| Compound | Symmetry | Case | Method | Remark | Result |
|---|---|---|---|---|---|
| Ni2Si | Pnma | randomly placed Ni atoms on Si sites, 6.2 per 100 lattice sites, or 19% of the Si sites | LDA on PBEsol geometries | - | N(EF) 0.61 states/(eV atom) |
| monoclinic ZrO2(-111), hydroxylated (4.5 bridging OH per nm²) | - | reaction O-H* + Hf(NMe2)4 → O-Hf(NMe2)3* + HNMe2 (Hf(NMe2)4 = tetrakis(dimethylamido)hafnium) at a full inhibitor layer of trimethoxy(propyl)silane (bound by Si(nPr)(OMe)3 + H* → SiC5H13O2* + CH4O; 2.3 per nm²), less one molecule per cell,, 1.33 nm² of surface per supercell | r²SCAN+rVV10 | - | d(H–N) of the reacting pair at the TS 1.42 Å; d(Hf–O) of the reacting pair at the TS 2.28 Å; d(O–H) of the reacting pair at the TS 1.12 Å; d(Hf–N) of the reacting pair at the TS 2.29 Å |
| Mo | Im-3m | free-standing 1.73 nm thick (100) film, 11 atomic layers, 300 K, current along [011] | PBEsol on rescaled r²SCAN geometries | not checked against measurements | ballistic-limit G/W 20.5 G₀/nm; ballistic electrical conductance divided by cross-section area 0.924 ×10¹⁵ S/m²; (G_bal/A)/(G_bal/A)_bulk 0.748; σ/σ_bulk in the constant relaxation time approximation with τ = τ_bulk 0.420 |
| an isolated pair of neutral N and Br atoms | - | lowest electronic state found, relative to the separate atoms | scalar-relativistic Hartree-Fock | not checked against measurements | potential energy of interaction with the atoms 0.9 Å apart 70.28 eV; potential energy of interaction with the atoms 1 Å apart 41.14 eV; potential energy of interaction with the atoms 1.1 Å apart 23.55 eV; potential energy of interaction with the atoms 1.2 Å apart 13.11 eV; potential energy of interaction with the atoms 1.3 Å apart 6.996 eV; potential energy of interaction with the atoms 1.4 Å apart 3.468 eV |
| ZnMe2 adsorbed on bare amorphous InGaZnO4 | - | coverage 0.86 per nm², reacted: split into ZnCH3 (on O) and CH3 (on In), 1 Zn-C bond opened | rev-vdW-DF2//r²SCAN+rVV10 | not checked against measurements; one small patch, and a learned potential made the glass; other products may be lower | ΔE_ads, reactive, from the gas phase (exothermic < 0) -2.18 eV |
| gas-phase electron-impact dissociative ionization e + CoF(OH) → Co(OH)⁺ + F + 2e | - | - | PBE0-D3(BJ)//ωB97X-D3(BJ) | not checked against measurements | thermochemical threshold Eth(0 K) 13.21 eV |
| antimony-doped 4H-SiC (P6_3mc) containing 1.3×10²¹ cm⁻³ of substitutional Sb_C (2.78% of that sublattice) | - | periodically repeated neutral dopants, h site coordinated by 4 Si, r2SCAN lattice constants of the pristine host, site symmetry 3m, no SOC | HSE06 on r²SCAN geometries | not checked against measurements; another form is close in energy, and other methods may prefer it; the valence band edge is ill-defined | energy shift upon doping of the lowest component of the split valence band maximum -0.270 eV; spectral weight of the lowest sublevel of the split valence band edge 60 %; valence band edge shift due to doping (second split component from the bottom) 0.687 eV; spectral weight of the second-lowest sublevel of the split valence band edge 33 % |
| clean platinum (111) surface | - | MoCl5 adsorbed on a full inhibitor layer of acetylacetone (enol) (bound by Hacac → C5H7O2* + ½ H2; 2.4 per nm²), 1.67 nm² of surface per supercell | transition-state theory on optB88-vdW//r²SCAN+rVV10 | not checked against measurements; with estimated vibrations | Arrhenius parameter Ea of molecular desorption at 400 °C 0.82 eV; lg(k_des/s⁻¹), molecular desorption, T = 250 °C 10.2; lg(k_des/s⁻¹), molecular desorption, T = 400 °C 12.0; lg(k_des/s⁻¹), molecular desorption, T = 550 °C 13.1 |
| Rh(211) with adsorbed CHCCCH2CHCO | - | - | rev-vdW-DF2 | this method missed its lab check | E_form (ref. CH4(g), H2O(g), H2(g)) 5.91 eV |
| silicon | - | Si_i-Sn_Si, charge +1, spin 1/2, about Cs symmetry, nucleus: Si with 4 Si at 2.35 to 2.38 Å, 3.06 Å from the atom with the most spin, mean of 2 alike | HSE | this charge is never the stable one; the isotropic part lacks core polarization | smallest-magnitude principal value of the ²⁹Si hyperfine tensor -16.7 MHz; ²⁹Si principal hyperfine coupling constant (intermediate in magnitude) -16.8 MHz; silicon-29 hyperfine interaction along the principal axis of strongest coupling -21.2 MHz |
| aqueous conversion of [ZnI(H2O)5]⁺ (octahedral, singlet) to [ZnI(H2O)3]⁺ (tetrahedral, singlet) | - | liquid water as the balancing species | r²SCAN-D4/SMD//B3LYP-D4 with no outer waters | not checked against measurements | ΔG°(25 °C) 5.6 kJ mol⁻¹ |
| clean TiN(100) surface | - | C atom (bonded to 3 H and C; one of 2 alike) of intact adsorbed iPrOH, 0.86 nm⁻² coverage | r²SCAN+rVV10 | - | bond length d(C-H) 1.09 Å; bonded C–C distance 1.51 Å; height relative to the topmost heavy atom of the surface before adsorption 3.4 Å |